{"formula": "Cl5NbRb2Se", "sg": "I4mm", "xc": "PET-MAD-S 1.6 (machine-learned potential)", "lowest optical-branch frequency at the BZ center (negative for an imaginary mode) [cm-1]": 26.46}
{"formula": "Cu4MgHgSn2Se4Te4", "sg": "Amm2", "xc": "PET-OMat-S (machine-learned potential)", "lowest optical-branch frequency at the BZ center (negative for an imaginary mode) [cm-1]": 29.33}
{"formula": "Au3Ni5", "sg": "Cmmm", "xc": "PBEsol", "lowest optical-branch frequency at the BZ center (negative for an imaginary mode) [cm-1]": 71.77}
{"formula": "AgSO4", "sg": "I-4", "xc": "MACE-MPA-0 (machine-learned potential)", "remark": "doubtful: it relaxed to a cell whose proportions differ from the given one's by over 8%", "lowest optical-branch frequency at the BZ center (negative for an imaginary mode) [cm-1]": 33.19}
{"formula": "Si", "sg": "C2/m", "case": "+1.2% biaxial strain in the (010) plane", "xc": "GFN1-xTB (tight binding)", "lowest optical-branch frequency at the BZ center (negative for an imaginary mode) [cm-1]": 93.12}
{"formula": "Mg3Si2Y3Zn", "sg": "P-62m", "xc": "PET-MAD-S 1.6 (machine-learned potential)", "lowest optical-branch frequency at the BZ center (negative for an imaginary mode) [cm-1]": 126.1}
{"formula": "Li2Rh3", "sg": "R-3m", "xc": "MACE-MPA-0 (machine-learned potential)", "lowest optical-branch frequency at the BZ center (negative for an imaginary mode) [cm-1]": 63.69}
{"formula": "Ba2GaNbO6", "sg": "Fm-3m", "xc": "MACE-MPA-0+D3(BJ) (machine-learned potential)", "lowest optical-branch frequency at the BZ center (negative for an imaginary mode) [cm-1]": 127.0}
{"formula": "Ga6Zr", "sg": "Fm-3m", "xc": "PET-MAD-S 1.6 (machine-learned potential)", "lowest optical-branch frequency at the BZ center (negative for an imaginary mode) [cm-1]": 54.55}
{"formula": "CdMg2S4Zn", "sg": "P3m1", "xc": "MACE-MPA-0 (machine-learned potential)", "lowest optical-branch frequency at the BZ center (negative for an imaginary mode) [cm-1]": 38.06}
{"formula": "Al2MnPb", "sg": "P6_3/mmc", "xc": "MACE-MPA-0 (machine-learned potential)", "lowest optical-branch frequency at the BZ center (negative for an imaginary mode) [cm-1]": 53.09}
{"formula": "Ge2Ru4Si2TiZr2", "sg": "Immm", "xc": "PBEsol", "lowest optical-branch frequency at the BZ center (negative for an imaginary mode) [cm-1]": 103.5}